Crystal & Case & Theory & Remark & Transition level above valence band of 4H-SiC (0/-1) [eV] \\
\hline
a Si dangling bond (backed by three O) with As in place of the Si near the interface of SiO2 on the polar faces of 4H-SiC & 4.6 Å into the amorphous SiO2 from interface 1, the Si face, (0001), of 4H-SiC against SiO2 & TASK & one site in one model; one charge is only metastable; the same calculation in HSE06 missed its lab check & 3.51 \\